NiSnF4 (C2/c) / DFT-HSE06 / atomic volume 13.5 Å3/atom
Ta3B2 (P4/mbm), (211) surface / DFT-PBEsol / surface energy per unit area 3.57 J/m^2
zircon-type HfSiO4 / a search for hops corrected in HSE06 (with a learned potential, which alone relaxed some or all structures) / HSE06 diffusion barrier for interstitial copper along the most favourable path 0.019 eV
AgIn16Nb15O48 (P1) / r2SCAN+rVV10 / ΔHf -2.25 eV per atom
orthorhombic SrCa2Cu2 (Cmc21) / DFT-r2SCAN / mass per unit volume 3.28 g/cm³ / ΔE vs. competing phases 20 meV atom⁻¹ / cohesive energy of the solid 2.82 eV per atom / density of states at the Fermi level 0.62 per eV per atom
orthorhombic UMoO5 (Pcca) / r2SCAN+U / shear modulus 69 GPa / Young's modulus (Y) 181 GPa
tetragonal Ni6Cd2CN (P4/mmm), (100) surface, nonmagnetic calculation / DFT-r2SCAN / surface energy per unit area 1.54 J/m^2
hexagonal TaRu3 (P-6m2), neutral Ta vacancy defect, Ta-rich conditions / DFT-r2SCAN / energy of formation 1.55 eV